Simulation summary

## La3P2S in P-3m1, neutral La vacancy (next to 3 P and 3 S), 54-atom cell, from the pure elements
r2SCAN+D4+SOC results
remark: doubtful: it includes the strain energy of another functional's geometry
defect formation enthalpy ΔHf: 4.45 eV

## PbCl2 in #225, neutral native Cl interstitial, 24-atom simulation cell
DFT-LDA results
remark: doubtful: the cell, or its vacuum, may be too small for this result
computed max. energy gap near EF: 3.016 eV
computed energy of the lowest unoccupied state relative to the highest occupied state: 0.000 eV
measured: undoped PbCl2 (orthorhombic, Pnma): band gap = 4.86 eV (5 K, from n=1 and n=2 excitons, assumed hydrogenic, exciton series)

## Ga4Bi3Sb in P-43m
r²SCAN results
mean atomic volume: 31.2 Å³ per atom

## ScRhNi4 in #216, Co on the Ni site, 1 in every 16 substituted
r²SCAN results
average DOS within approximately ±0.4 eV of the Fermi level: 1.117 states/eV per atom
spin polarization near EF: -60.36 %
net spin magnetisation per cell: 11.88 Bohr magnetons
largest atomic spin magnetic moment: 2.062 Bohr magnetons

## Mg3Zn5S5Se3 in #6, P on the Se site (site 3 of 3), 1 in every 6 substituted
r²SCAN results
cell length a: 6.829 Å
unit-cell parameter b: 3.926 Å
lattice parameter c: 12.99 Å
average bond length at the dopant site (4 nearest neighbors): 2.371 Å
volume change per atom: -0.714 %

## LaYCo2 in Amm2, (010) surface, 10.0 Å film
OFR2 results
remark: doubtful: it includes the strain energy of another functional's geometry
γ_surf: 1.35 J/m²

## Mg2AuIn in #123, Pb on the In site, 1 in every 8 substituted
HISS results
average DOS within approximately ±0.4 eV of the Fermi level: 0.302 states/eV per atom

## Zn3Se2Te in Cc
GGA-PBEsol results
heat of formation: -0.57 eV atom⁻¹

## Sc2S2Se (100) surface in #71, 7.4 Å slab
HSE12s results
ionization potential: 5.67 eV

## SrPbHf2O6 in #44, neutral vacancy on the O sublattice (site 1 of 3), 30-atom simulation cell
ωB97X results
remark: doubtful
computed max. energy gap near EF: 5.554 eV

## Au2AgZn in #123
PET-MAD-S 1.6 (machine-learned potential) results
remark: without LO-TO splitting
highest-frequency Γ mode without LO–TO splitting: 166 cm⁻¹

## Ti3Ru2Cu (110) surface in #123, 8.6 Å slab
r²SCAN results
γ_surf: 2.33 J/m²

## VW in Pm-3m, Mo substituting for V, 1 in 16
GGA-PBEsol results
energy of substitution: -0.13 eV

## LaScAl4 in #216
sX-LDA results
average DOS within approximately ±0.4 eV of the Fermi level: 0.556 states/eV per atom

## Ca4Zn3Sn in #166
HSE results
remark: doubtful: it includes the strain energy of another functional's geometry
heat of formation: -0.32 eV atom⁻¹

## K2NaFeO3 in #67, Br on the O site (next to 1 Fe), 1 in every 12 substituted
r²SCAN results
net spin magnetisation per cell: 1 Bohr magnetons
largest atomic spin magnetic moment: 3.697 Bohr magnetons

## CaAg2S2 in P-3m1, (11-20) surface, 10.3 Å film
PET-OMat-S (machine-learned potential) results
γ_surf: 0.53 J/m²

## Ca2IrZn6 in #164
GGA-PBEsol results
heat of formation: -0.28 eV atom⁻¹

## Li2CdSiS4 in #82
PET-OMAD-S+D3(BJ) (machine-learned potential) results
remark: without LO-TO splitting
highest-frequency Γ mode without LO–TO splitting: 514 cm⁻¹

## VPdTe4 in #8
MS0 results
average DOS within approximately ±0.2 eV of the Fermi level: 0.413 states/eV per atom
spin polarization near EF: 2.97 %
largest atomic spin magnetic moment: 1.458 Bohr magnetons

## Rb2Hg2SnI4 in #139
MACE-MPA-0 (machine-learned potential) results
shear modulus (VRH average): 4.10 GPa
aggregate Young's modulus Y (VRH): 11.13 GPa
second-order elastic constant C11: 20.31 GPa
second-order elastic constant C12: 11.36 GPa
second-order elastic constant C13: 8.18 GPa
second-order elastic constant C33: 20.69 GPa

## LaPdNi3B in #191, Mn on the Ni site, 1 in every 18 substituted
GGA-PBEsol results
average DOS within approximately ±0.4 eV of the Fermi level: 0.494 states/eV per atom
spin polarization near EF: -11.31 %
net spin magnetisation per cell: 2.156 Bohr magnetons
largest atomic spin magnetic moment: 2.207 Bohr magnetons

## MnGe2 in #140
GGA-PBEsol results
cell length a: 5.852 Å
lattice parameter c: 4.938 Å

## Au3InSb2 (001) surface in #139, 8.6 Å slab
r²SCAN results
⟨dNN⟩: 2.759 Å
slab thickness between the outermost nuclei: 5.793 Å
shortest nearest-neighbor distance: 2.697 Å

## ordered ZnS0.75Te0.25 in #121
PBEsol+D3(BJ)+U results
hole effective mass (harmonic mean over directions): 0.360 m_e

## Mg2La3Ga9 in #12, neutral vacancy on the La sublattice (next to 14 Ga and 2 Mg), 28-atom supercell, referenced to the pure elements
GGA-PBEsol results
defect formation enthalpy ΔHf: 2.92 eV

## CsRbMgI4 in #107
r²SCAN results
conduction-band effective mass: 0.48 m_e

## Ba3FeSb2O6 (10-10) surface in #164, 5.0 Å slab
vdW-DF results
remark: not the ground state
average DOS within approximately ±0.2 eV of the Fermi level: 0.675 states/eV per atom
spin polarization near EF: -10.25 %
largest atomic spin magnetic moment: 2.974 Bohr magnetons

## Ba6PtS5 in #12
rev-vdW-DF2 results
remark: doubtful
conduction-band effective mass: 1.13 m_e

## Mo3GeSi5 in Imm2, (010) surface, 9.6 Å film
r²SCAN results
average DOS within approximately ±0.2 eV of the Fermi level: 0.491 states/eV per atom

## SbTeBr in #12, As on the Te site, 1 in every 12 substituted
HSE06+D3(BJ) results
computed max. energy gap near EF: 1.087 eV
computed energy of the lowest unoccupied state relative to the highest occupied state: 0.000 eV

## Sr2Sc2O5 (010) surface in #12, 8.2 Å slab
GGA-PBEsol results
ionization potential: 4.28 eV